ZnO(0001) (wurtzite, hydroxylated, 5.6 bridging OH/nm²), surface Zn atom (bonded to 3 O, and to Cl of the adsorbate; 1.4 Å below the adsorbate-free surface's top heavy atom; Zn-O 1.95 to 1.97 Å, Zn-adsorbate Cl 2.44 Å) beside intact adsorbed HfCl4, 0.92 nm⁻² coverage / r2SCAN ΔSCF on r2SCAN+rVV10 geometries (remark: its lab check passed, but had no case like this; the slab has an unscreened polarization field; the slab's own field lowers the top's lines by roughly 0.2 eV against the substrate's; its calibration, in a metal, may not carry over; a bond of the surface opens) / Zn 2p3/2 BE (vs. E_vac of the adsorbate-free surface, one-point calibration to experiment): 1024.85 eV